{"compound": "interstitial H near the GeO2/Ge(111) interface", "system": "2.2 Å from interface 1 in a-GeO2, bonded to 1 O for q = +1 and to 1 O for q = -1", "method": "TASK", "remark": "one site in one model; a metastable level in HSE06; the H stays a proton, with its electrons on the stack's own atoms; the same calculation in HSE06 missed its lab check", "+1/0 trap level above the germanium valence band edge [eV]": 0.68, "0/-1 trap level above the germanium valence band edge [eV]": 0.43}
{"compound": "clean, 2×1-reconstructed (001) face of silicon", "system": "band of the scissor of SnH2 bonded to Ge (one mode per cell) at the reacting site after the step SnH4(g) → SnH3* + H* (at neighbouring atoms of two dimers in one row (bare Si and bare Ge)), 2.4 nm² per periodic cell", "method": "r2SCAN+rVV10", "remark": "the product may have lower forms", "wave number (harmonic) [cm-1]": 674, "harmonic band position after H → D exchange [cm-1]": 480}
{"compound": "m-HfO2", "system": "vanadium-on-Hf substitution, charge -2, spin 3/2, about C1 symmetry, nucleus: O with 3 Hf at 2.09 to 2.21 Å and 1 V at 2.28 Å, 2.28 Å from the atom with the most spin", "method": "PBEsol on HSE06 geometries", "isotropic hyperfine interaction with the oxygen-17 nucleus [MHz]": -1.73, "axial component of the ¹⁷O hyperfine tensor, (A∥ − A_iso)/2 [MHz]": 0.70, "CQ(¹⁷O) [MHz]": 0.41, "net unpaired spin inside the atomic Voronoi polyhedron [electrons]": 0.037}
{"compound": "Ge", "system": "Sb-vacancy complex (Sb_Ge–Vac_Ge), -3 charge state, lattice parameters fixed at experimental values", "method": "r2SCAN meta-GGA", "avg. Bader charge (3 Ge sites, 2.5 Å from defect center) [e]": 0.06, "avg. Bader charge (3 Ge sites, 3.3 Å from defect center) [e]": -0.06, "avg. Bader charge (6 Ge sites, 4.0 Å from defect center) [e]": -0.03, "avg. Bader charge (3 Ge sites, 4.7 Å from defect center) [e]": -0.03}